DFT results

Formula  Space group  Functional  E_form [eV per atom]
W2CoNi2Si4  P3m1  PET-OMat-S (machine-learned potential)  -0.03
HfCo2NiGe2  P-4m2  MACE-MPA-0 (machine-learned potential)  -0.18